DFT results

formula  symmetry  case  method  remark  result
COS  R3m, No. 160  (112̄0) facet  r2SCAN+rVV10  -  ionization energy 7.36 eV
LiAg₂VO₄  I4̄2m, No. 121  (110) facet, another termination  r2SCAN  may be polar  surface energy 0.96 J/m2
LiSrCdAsS  P3̄m1, No. 164  -  r2SCAN+rVV10  -  shear modulus 32 GPa; Young's modulus 79 GPa
GaOCl  Pca2₁, No. 29  -  HSE06+D3  -  formation energy -1.70 eV/atom
Y9Hf2N13  P4/mmm  -  r2SCAN  -  mean surface energy of the equilibrium shape 0.77 J/m²; share of the equilibrium shape on its main form of face 56 %; flatness of the equilibrium shape 1.59; elongation of the equilibrium shape 1; sphericity of the equilibrium shape 0.79; formation energy of a 5 nm particle -1.607 eV per atom
ZrPt5Si  P4/mmm  -  r2SCAN  -  density 16.32 g/cm³; energy above competing phases -24 meV/atom; cohesive energy 6.55 eV/atom; states at Fermi level 0.18 per eV per atom
BaNd₂Ir₂H₁₂Te  P3̄m1, No. 164  -  r2SCAN  -  formation energy -0.74 eV/atom
Ti₆W₃Re₃C₁₂H  P6̄2m, No. 189  spin-restricted  r2SCAN  -  calculated band gap 0.00 eV
Cu₁₆Ta₃Nb₁₂WO₄₈  C2, No. 5  -  r2SCAN  -  bulk modulus 54 GPa
HfCu6Ga6  Immm  (101) surface  r2SCAN  on the HfCu2Ga2 side of (101), with the saddle 0.40 eV below the gas  barrier to splitting gaseous NH3 in r2SCAN 0.00 eV
Ba₆Ti₃Te₂O₁₈  Immm, No. 71  -  HSE06  -  calculated band gap 3.33 eV
MgIr₂Al  P4/mmm, No. 123  (110) facet  r2SCAN  -  work function 4.63 eV
Ru2Ir3ZnAlSi3  C2/m  interstitial H  r2SCAN  -  change of the cell's net moment with one H atom added 0.00 μB
ScCoPt₅Sn  P4/mmm, No. 123  (112) facet  RPBE  -  adsorption energy of H by RPBE -0.50 eV; adsorption energy of OH by RPBE -0.35 eV; adsorption energy of H less that of OH by RPBE -0.15 eV
BeNiF₆  R3̄, No. 148  -  HSEsol  -  formation energy -2.12 eV/atom
Ni₂Zn₃Si  Fd3̄m, No. 227  (100) facet  the study of adsorption in HSE06 (starting from r2SCAN's structures)  -  adsorption energy of H by HSE06 -0.45 eV; adsorption energy of CO by HSE06 -1.36 eV; adsorption energy of H less that of CO by HSE06 0.91 eV
LiGaSe₂  Pmc2₁, No. 26  -  r2SCAN+rVV10  -  shear modulus 18 GPa; Young's modulus 47 GPa
Be₄N₂S  Fd3̄m, No. 227  -  r2SCAN+rVV10  -  net magnetic moment 0.00 μB/atom
Ta18Ru7  I4/mmm  -  r2SCAN  -  density 15.76 g/cm³; energy above competing phases 47 meV/atom; cohesive energy 7.77 eV/atom; states at Fermi level 0.51 per eV per atom
Ca3BiI3  Pm-3m  -  r2SCAN+rVV10  -  net magnetic moment 0.00 μB/atom
KBa₂Si  Cmcm, No. 63  -  r2SCAN+rVV10  the magnetic order is undecided  largest atomic moment 0.10 μB; magnetisation 0.04 T; size of the spin polarisation at Fermi level 3 %
Cd2Al2O5  Cc  -  HSE06  -  calculated band gap 2.85 eV
PbSn₂(SO₄)₂(SeO₄)₄  P1̄, No. 2  -  r2SCAN+rVV10  -  volume 13.7 Å³/atom
La₂AgPd₅S₈  Pmmm, No. 47  -  PBEsol  -  volume 19.1 Å³/atom
Rb₄AsBr₃  P2₁, No. 4  (001) facet  r2SCAN+rVV10  -  surface energy 0.16 J/m2
Ni₄GaGeSi₂  Pm, No. 6  -  r2SCAN+rVV10  -  shear modulus 74 GPa; Young's modulus 193 GPa
La15MoO16Se4S8  Pmm2  -  r2SCANh  -  formation energy -3.03 eV/atom
CaAu₂Te₂  I4₁/amd, No. 141  -  r2SCAN+rVV10  -  volume 28.9 Å³/atom
TiCuAg2  P4/nmm  (001) surface  r2SCAN  -  work function 4.16 eV
CeSmN₂  R3̄m, No. 166  -  r2SCAN  4f moments left out; the magnetic order is undecided  net magnetic moment 0.00 μB/atom
Y₃O₄  Cmcm, No. 63  -  r2SCAN  -  bulk modulus 158 GPa
Ta₄Zn  P2₁/m, No. 11  -  r2SCAN  -  shear modulus 56 GPa; Young's modulus 151 GPa